Computed values

## N_O point defect close to the interface of amorphous HfO2 on amorphous InGaZn4O7, 6.7 Å into the a-InGaZn4O7 from interface 1
HSE results
remark: one site in one model; the glass itself may hold the carrier; includes a wider rearrangement of the stack; an unsure charge correction; its depth differs with its charge; this method missed its lab check
trap energy ET − EV for the +5/-1 transition, with respect to the a-InGaZn4O7 valence band: 1.89 eV

## H/Si(100)-(2×1) with H-Si-Si-H dimers, etch step (*Si)2(*SiH)Si• + BCl3(g) → (*Si)2(*SiH)SiCl + BCl2(g) (the dangling bond taking Cl from BCl3), supercell cross-section 1.18 nm²
transition-state theory on HSE06-D3(BJ)//r²SCAN+rVV10 results
remark: this method missed its lab check on barriers; semilocal DFT tends to lower or remove radicals' barriers; the products lie above the transition state
log10(r/s⁻¹) for barrier crossing per vacant site from the gas at 1 Torr and 25 °C: -9.1
log10(r/s⁻¹) for barrier crossing per vacant site from the gas at 1 Torr and 250 °C: -4.2
log10(r/s⁻¹) for barrier crossing per vacant site from the gas at 1 Torr and 600 °C: -1.3
decadic logarithm of the barrier-crossing rate constant in s⁻¹ from the adsorbed state at 25 °C: -7.2
decadic logarithm of the barrier-crossing rate constant in s⁻¹ from the adsorbed state at 250 °C: 1.6
decadic logarithm of the barrier-crossing rate constant in s⁻¹ from the adsorbed state at 600 °C: 6.3